* La3BiS2 (space group P-3m1): vdW-DF-C09 average DOS within approximately ±0.2 eV of the Fermi level 0.481 states/eV per atom